We ran r2SCAN+rVV10 on rescaled r2SCAN geometries on F interstitial migration in Ta2AlC (space group No. 194) (remark: not checked against measurements) and found that its E_m (3D diffusion, without ZPE) is 8.16 eV and its activation energy for three-dimensional migration including r2SCAN zero-point energy is 8.19 eV.
When He interstitial migration in TiAl (space group No. 123) is calculated with RPBE on rescaled r2SCAN geometries (remark: not checked against measurements; run without spin, though r2SCAN would give the crystal moments), the E_m (3D diffusion, without ZPE) is 0.30 eV and the activation energy for three-dimensional migration including r2SCAN zero-point energy is 0.28 eV.
We ran RPBE on rescaled r2SCAN geometries on Cl interstitial migration in Ti2N (space group No. 136) (host N pushed off its site and replaced by Cl in the relaxed initial state) (remark: not checked against measurements; the lowest interstitial has a host atom off its site, which may take a high barrier to reach; in the undisturbed crystal it would dissolve less, bind to vacancies more strongly and perhaps move faster; reaching this path from the most stable site may cost more) and found that its E_m (3D diffusion, without ZPE) is 2.48 eV and its activation energy for three-dimensional migration including r2SCAN zero-point energy is 2.47 eV.
We ran RPBE on rescaled r2SCAN geometries on Cl migration by the interstitial mechanism in V2AlC (space group P63/mmc) (remark: not checked against measurements) and found that its E_m (3D diffusion, without ZPE) is 4.52 eV and its activation energy for three-dimensional migration including r2SCAN zero-point energy is 4.52 eV.
When O interstitial migration in PtAl2 (space group No. 225) is calculated with RPBE on rescaled r2SCAN geometries (remark: not checked against measurements; the lowest interstitial has a host atom off its site, which may take a high barrier to reach; in the undisturbed crystal it would dissolve less, bind to vacancies more strongly and perhaps move faster; reaching this path from the most stable site may cost more), the E_m (3D diffusion, without ZPE) is 0.67 eV and the activation energy for three-dimensional migration including r2SCAN zero-point energy is 0.66 eV.
We ran r2SCAN+rVV10 on rescaled r2SCAN geometries on I migration by the interstitial mechanism in RhAl (space group Pm-3m) (remark: not checked against measurements; the small cell strains the interstitial, raising its energy; the small cell strains the saddle, raising its energy) and found that its E_m (3D diffusion, without ZPE) is 0.73 eV and its activation energy for three-dimensional migration including r2SCAN zero-point energy is 0.72 eV.
We ran r2SCAN+rVV10 on rescaled r2SCAN geometries on N interstitial migration in HfB2 (space group No. 191) (remark: not checked against measurements; a lower path may have been missed) and found that its E_m (3D diffusion, without ZPE) is 1.45 eV and its activation energy for three-dimensional migration including r2SCAN zero-point energy is 1.43 eV.
We ran PBEsol on rescaled r2SCAN geometries on P interstitial migration in ZrN (space group No. 225) (host N pushed off its site and replaced by P in the relaxed initial state) (remark: not checked against measurements; the small cell strains the saddle, raising its energy) and found that its E_m (3D diffusion, without ZPE) is 2.79 eV and its activation energy for three-dimensional migration including r2SCAN zero-point energy is 2.77 eV.
We ran r2SCAN on I interstitial migration in Pd (space group No. 225) (remark: not checked against measurements; run without spin, though r2SCAN would give the crystal moments; the small cell strains the interstitial, raising its energy; the small cell strains the saddle, raising its energy) and found that its E_m (3D diffusion, without ZPE) is 0.54 eV and its zero-point-corrected energy barrier to three-dimensional migration is 0.53 eV.
We ran RPBE on rescaled r2SCAN geometries on Cl interstitial migration in Nb4N3 (space group No. 139) (Cl kicks out N and takes its lattice site en route) (remark: not checked against measurements; the small cell strains the saddle, raising its energy; a lower path may have been missed) and found that its E_m (3D diffusion, without ZPE) is 3.68 eV and its activation energy for three-dimensional migration including r2SCAN zero-point energy is 3.68 eV.
When S migration by the interstitial mechanism in TiSi2 (space group Cmcm) (on the way S takes a site of Si and pushes that atom out) is calculated with RPBE on rescaled r2SCAN geometries (remark: not checked against measurements; an unconverged hop may be higher), the E_m (3D diffusion, without ZPE) is 1.25 eV and the activation energy for three-dimensional migration including r2SCAN zero-point energy is 1.22 eV.
We ran r2SCAN on F migration by the interstitial mechanism in Os (space group P63/mmc) (remark: not checked against measurements; reaching this path from the most stable site may cost more) and found that its E_m (3D diffusion, without ZPE) is 1.46 eV and its zero-point-corrected energy barrier to three-dimensional migration is 1.43 eV.